Calculated properties

r2SCAN+rVV10//rev-vdW-DF2 predicts that cyclo[CH$_2$CH$_2$CH$_2$CH$_2$CH$_2$](ads) on Ni(111) (remark: the same calculation in rev-vdW-DF2 missed its lab check on binding energies) has a harmonic-oscillator adsorption free energy at 10 Pa, 200 °C of 0.48 eV, a harmonic-oscillator adsorption free energy at 10 Pa, 300 °C of 0.72 eV and a harmonic-oscillator adsorption free energy at 10 Pa, 400 °C of 0.94 eV.
scalar-relativistic LDA predicts that an isolated pair of neutral Ca and Tl atoms (lowest electronic state found, spin-unrestricted) (remark: unlike r2SCAN's) has a number of spin-up minus spin-down electrons with the atoms 0.5 Å apart of 1, a number of spin-up minus spin-down electrons with the atoms 1.4 Å apart of 1 and a number of spin-up minus spin-down electrons with the atoms 2.6 Å apart of 1.